First-principles data

Within r2SCAN, an O atom (bonded to 3 In; 3.04 Å from the defect) at an O vacancy holding one H (charge +1; as H on metal; the missing O was bonded to 3 In; nearest metals In at 1.9 Å, In at 2.3 Å, In at 2.4 Å, In at 3.4 Å and In at 4.0 Å) in amorphous In2O3 (remark: such values missed their lab check; a learned potential made the glass) is found to have a ¹⁷O QCC (C_Q) of 4.59 MHz and an electric-field-gradient (EFG) asymmetry η of 0.45. An O atom (bonded to 2 In and 1 Ga; 3.05 Å from the defect) at interstitial H (charge +1; as a hydroxyl; nearest metals Zn at 2.3 Å, Ga at 2.4 Å, Zn at 2.8 Å, In at 3.0 Å and Ga at 3.1 Å) in amorphous InGaZnO4 was studied in HSE06 on r2SCAN geometries (remark: such values missed their lab check; a learned potential made the glass; the structure isn't a minimum in HSE06; includes a lasting rearrangement of the glass), where its ¹⁷O QCC (C_Q) equals 5.42 MHz. Within r2SCAN, an O atom (bonded to 1 In, 1 Ga and 1 Zn; to 1 In, 1 Ga and 2 Zn without the defect; 3.55 Å from the defect) at interstitial H (charge +1; as a hydroxyl; nearest metals Ga at 2.4 Å, Ga at 2.4 Å, Zn at 2.4 Å, Ga at 2.7 Å and Zn at 2.8 Å) in amorphous In-Ga-Zn oxide (In:Ga:Zn = 1:2:1) (remark: such values missed their lab check; a learned potential made the glass) is found to have a ¹⁷O QCC (C_Q) of 4.32 MHz and an electric-field-gradient (EFG) asymmetry η of 0.68. An O atom (bonded to 3 Ga; 3.01 Å from the defect) at an O vacancy holding one H (charge +1; as H on metal; the missing O was bonded to 3 Ga; nearest metals Ga at 1.8 Å, Ga at 2.0 Å, Ga at 2.3 Å, Zn at 3.2 Å and Ga at 3.3 Å) in Ga-Zn-O in the amorphous phase (Ga:Zn at. ratio 2:1) was studied in r2SCAN (remark: such values missed their lab check; a learned potential made the glass), where its ¹⁷O QCC (C_Q) equals 6.44 MHz and its electric-field-gradient (EFG) asymmetry η equals 0.27.